Calculated properties

## stannite Cu2MgSe4Sn, substitutional antimony impurity at the tin site, site fraction 1/4
revTPSS results
calculated highest occupied to lowest unoccupied eigenvalue gap: 0.000 eV

## PdSc2 in No. 227
vdW-DF3-opt1 results
calculated highest occupied to lowest unoccupied eigenvalue gap: 0.000 eV